the second intermediate in the aqueous cleavage of the Si-O bond of Si(OH)3-OSi(OSiH3)3 (a cluster model of SiO2) by water (3 further explicit waters, in pure water, associative path; at this point: adduct) was studied in B3LYP-D4/C-PCM, where its silicon–oxygen separation along the bond to the leaving group equals 1.799 Å.

The Si_C–Fᵢ pair in 4H-SiC (at a hexagonal (h) C lattice site, total spin moment 0 μB in the +1 charge state and 1 μB in the 0 charge state, a metastable rather than ground state in the +1 charge state) was studied in HISS (remark: one charge is never the lowest (negative U)), where its total mass-weighted distortion ΔQ (+1/0) equals 5.60 amu^½ Å and its maximum ionic displacement between the +1 and 0 charge states equals 0.94 Å.

Within HSE, an As vacancy near the pseudomorphic In₀.₅Ga₀.₅P/GaAs(001) interface (GaAs side of interface 1, depth 2.1 Å, 4 Ga first neighbours) (remark: one site in one model; a metastable level; this method missed its lab check) is found to have a thermodynamic charge-state transition energy (+1/0) from the valence band top of In₀.₅Ga₀.₅P of 1.12 eV, an E_C − E_t (+1/0, In₀.₅Ga₀.₅P) of 0.64 eV, a thermodynamic charge-state transition energy (0/-1) from the valence band top of GaAs of 0.69 eV, an E_C − E_t (0/-1, GaAs) of 0.56 eV, a thermodynamic charge-state transition energy (0/-1) from the valence band top of In₀.₅Ga₀.₅P of 1.05 eV and an E_C − E_t (0/-1, In₀.₅Ga₀.₅P) of 0.71 eV.

Within rev-vdW-DF2 on r2SCAN+rVV10 geometries, the reaction W-O + H2 → W-H + H-O of one molecule with one W-O bond in amorphous WO3 (at one 1.7 Å bond picked for a low product, with the attacked W bonded to 4 O, and the leaving O to 1 W) (remark: the same calculation in r2SCAN+rVV10 missed its lab check on reaction energies; a learned potential made the glass; other bonds change too; its cells are open ones, with large voids; the search is unsure in glasses with a metal; reducing the cations instead may be far more favourable; the attacked bond doesn't fully break) is found to have an energy of reaction from the separated gas molecule and glass, negative when energetically favored of -0.23 eV.

An O atom (bonded to 1 In and 3 Zn; 2.96 Å from the defect) at an O vacancy holding one H (charge +1; as H on metal; the missing O was bonded to 4 Zn; nearest metals Zn at 1.9 Å, Zn at 2.0 Å, Zn at 2.0 Å, Zn at 2.6 Å and In at 3.0 Å) in amorphous In-Zn oxide (In:Zn = 1:5) was studied in r²SCAN (remark: such values missed their lab check; a learned potential made the glass), where its ¹⁷O C_Q equals 2.39 MHz and its asymmetry η_Q of the quadrupole coupling tensor equals 0.41.

A Zn atom (bonded to 4 O; to 5 O without the defect; 2.45 Å from the defect) at interstitial H (charge -1; as H on metal; nearest metals Zn at 1.7 Å, In at 2.0 Å, Zn at 2.5 Å, In at 3.1 Å and In at 3.3 Å) in amorphous In-Zn oxide (In:Zn = 2:1) was studied in r²SCAN (remark: not checked against measurements; a learned potential made the glass; usually not the lowest form at this charge; includes a lasting rearrangement of the glass; without the cell's charged background, about 0.2 eV higher per unit of positive charge; with the core hole its sign may differ), where its initial-state Zn 1s core-level shift (CLS) from the mean Zn binding energy in the defect-free film equals -0.09 eV and its Zn 1s binding energy shift in the initial-state approximation, relative to the same atom without the defect equals 0.17 eV.

The Nᵢ–V_Al pair in LuAl₂ in Fd-3m, no. 227 was studied in r2SCAN + defect scattering theory (remark: not checked against measurements), where its specific residual resistivity (dilute limit) equals 46.0 μΩ cm per at.%.

the conversion of adsorbed CH₃CH(CH₃)NCHCHNC(CH₃)CH₃ and adsorbed oxygen into adsorbed CH₃CH(CH₃)NCHCNC(CH₃)CH₃ and adsorbed OH on Ni(111) was studied in rev-vdW-DF2, where its carbon-hydrogen distance in the activated complex (bond being broken) equals 1.45 Å, its d(H–O) at the transition state for the incipient bond equals 1.27 Å, its imaginary frequency of the transition state (magnitude, rigid slab) equals 1558 cm⁻¹, its q_ads(TS), net Bader charge equals -1.22 e and its ZPE correction to E_a,fwd equals -0.17 eV.

The recoil ejection of O from the surface of bare β-Si₃N₄(10-10) after 2 N → 3 O substitution at 0.8 nm⁻² (oxygen at the very top of the slab, attached through 2 O–Si bonds, recoiling perpendicularly outward, 0 K, 1.32 nm² cell) was studied in r²SCAN (remark: not checked against measurements), where its unrelaxed binding energy of O (cost of removal as a neutral atom, all atoms fixed) equals 8.38 eV.

The Sc_Hf–W_Hf pair in monoclinic HfO₂ in P2₁/c, no. 14 (charge 0, spin 1/2, about C1 symmetry, nucleus: O with 1 W at 1.92 Å and 2 Hf at 2.15 to 2.18 Å, 1.92 Å from the atom with the most spin) was studied in r2SCAN on HSE06 geometries, where its Voronoi spin population of the atom equals 0.032 electrons.

Within r²SCAN, O vacancy in amorphous In–Mg–O with a cation ratio In:Mg of 5:1 (remark: a learned potential made the glass; not checked against measurements) is found to have a σ of the lowest one-hop vacancy barrier over sites, charge +2 of 0.25 eV.

Within LAK on r2SCAN geometries, an O atom (bonded to 2 In, 1 Ga and 1 Zn; to 2 In and 1 Ga without the defect; 3.67 Å from the defect) at an O vacancy (charge 0; the missing O was bonded to 1 In, 1 Ga and 2 Zn; nearest metals In at 1.5 Å, Zn at 1.8 Å, Ga at 2.0 Å, Zn at 2.5 Å and Ga at 3.6 Å) in a-In–Ga–Zn–O with cation ratio In:Ga:Zn = 1:3:2 (remark: such values missed their lab check; a learned potential made the glass) is found to have a ¹⁷O C_Q of 3.52 MHz.